Simulation summary

When SbAs3Te6 [P21/m] is calculated with HSE, the calculated min. direct gap is 0.843 eV.
We ran rMS-RPBEl on orthorhombic Pb2SnS3 [Pmmn, #59] and found that its calculated min. direct gap is 0.804 eV.
When rhombohedral Ag3GeF7 [R3m, #160] (on the lattice of Ag3TiF7) is calculated with HSE, the calculated min. direct gap is 2.777 eV and the median photon energy hν for optical transitions is 11.82 eV.
We ran r2SCAN+D3(BJ) on triclinic C6H2B2Cl2S4 [P-1, #2] (at 2 GPa) and found that its calculated min. direct gap is 3.340 eV.
When SnSi4 [I-4m2] (+2% biaxial strain in the (001) plane) is calculated with DFT-LDA (remark: doubtful: the gap is so narrow that the bands may be crossed or inverted), the calculated min. direct gap is 0.079 eV.
When cyclododecasulfur (S) (+0.8% biaxial strain in the (010) plane) is calculated with GW (G0W0@r2SCAN), the calculated min. direct gap is 3.878 eV.
We ran DFT-LDA on monoclinic Pb3Zn4Te7 [Cm, #8] and found that its calculated min. direct gap is 0.973 eV.
We ran SCAN on Al8N2AsP3Sb2 [C2] (on the lattice of Ga8N2AsP3Sb2) and found that its calculated min. direct gap is 1.250 eV.
When monoclinic In3GaPAs3 [Cm, #8] (+2% biaxial strain in the (001) plane) is calculated with HSEsol, the calculated min. direct gap is 0.290 eV.
We ran B1WC on cubic SiC2N4 [Pn-3m, #224] and found that its calculated min. direct gap is 5.614 eV.
When Hf4Pt4TlInSb2 [I-4] is calculated with HSE, the calculated min. direct gap is 1.149 eV.
We ran vdW-DF3-opt2 on tetragonal Rb2CaMgSb2 [P-4m2, #115] (-0.5% uniaxial strain along [001]) and found that its calculated min. direct gap is 1.131 eV.
When C7H11NO4 [P21] (at 1 GPa) is calculated with r2SCAN+D3(BJ), the calculated min. direct gap is 5.045 eV.
When rhombohedral COSe [R3m, #160] is calculated with vdW-DF3-opt1, the calculated min. direct gap is 3.918 eV.
When trigonal Cd2Zn2Se3Te [P3m1, #156] is calculated with HSE, the calculated min. direct gap is 0.767 eV and the median photon energy hν for optical transitions is 5.660 eV.
When rhombohedral ScIn2B2N5 [R3m, #160] is calculated with HSE, the calculated min. direct gap is 1.794 eV.
We ran SCAN0 on orthorhombic Sr3NbN3 [Cmcm, #63] and found that its calculated min. direct gap is 2.723 eV.
We ran DD-RSH-CAM on AuZrPO5 [C2/c] (on the lattice of AgZrPO5) and found that its calculated min. direct gap is 4.751 eV.
When HfO3 [Cmcm] (+1% biaxial strain in the (010) plane, other dimensions held) is calculated with HSE06+D3(BJ), the calculated min. direct gap is 5.555 eV and the median photon energy hν for optical transitions is 11.86 eV.
We ran HSE on monoclinic Mg6Te5Se [C2/m, #12] and found that its calculated min. direct gap is 1.173 eV.
We ran HSE on tetragonal Cs3Au2I [P4/mmm, #123] and found that its calculated min. direct gap is 2.713 eV.
We ran HSEsol on trigonal Al6Te2Se3S [P3m1, #156] (-2% biaxial strain in the (0001) plane) and found that its calculated min. direct gap is 2.154 eV and its harmonic mean of the directional hole effective masses is 0.302 m₀.
We ran PBEsol+D3(BJ) on triclinic C10H3Br2Cl2IN2 [P1, #1] and found that its calculated min. direct gap is 3.037 eV.
When orthorhombic In5AlP5Sb [Pmm2, #25] (-1% uniaxial strain along [100]) is calculated with HSE, the calculated min. direct gap is 0.988 eV.
We ran r2SCAN+D3(BJ) on triclinic P8TeSe11 [P1, #1] and found that its calculated min. direct gap is 1.843 eV.
When orthorhombic Cd4Zn4Se7Te [Pmm2, #25] is calculated with HSE, the calculated min. direct gap is 1.604 eV.
When Ba2MgBi2 [Cmc21] is calculated with r2SCAN+rVV10, the calculated min. direct gap is 0.793 eV.
We ran r2SCAN50 on monoclinic InGaAl8As4P6 [Pm, #6] (+0.75% biaxial strain in the (001) plane) and found that its calculated min. direct gap is 4.292 eV.
Experimentally, unstrained MgTe (zincblende, F-43m) has a band gap of 3.4 eV (direct, low temperature). When NiAs-type MgTe [P63/mmc] (+2% uniaxial strain along [11-20]) is calculated with LC-ωPBE, the calculated min. direct gap is 7.155 eV.
We ran sX-LDA on triclinic CF5NS2 [P-1, #2] and found that its calculated min. direct gap is 4.464 eV.
When monoclinic Lu2C2N4O [C2/c, #15] (-0.5% biaxial strain in the (001) plane) is calculated with HSE, the calculated min. direct gap is 5.146 eV, the E(ε) − E(0) is 0.507 meV per atom and the average in-plane normal stress (+ tensile, − compressive) is -1.186 GPa.
We ran HLE17 on orthorhombic In3AlP2As2 [Cmm2, #35] and found that its calculated min. direct gap is 0.913 eV.